At the GGA-PBEsol level, the (11-20) surface of CoPtCu (space group P3m1) (4.0 Å film) shows an average DOS within approximately ±0.2 eV of the Fermi level of 1.264 states/eV per atom, a spin polarization near the Fermi level of -62.17 % and a highest spin magnetic moment among all atomic sites of 2.006 μ_B.
At the GGA-PBE level, C11b WSi₂(100) (film thickness 6.5 Å) shows an avg. NN distance rNN of 2.554 angstrom, a distance between the top and bottom atomic planes of the slab of 4.793 angstrom and a shortest interatomic distance of 2.543 angstrom.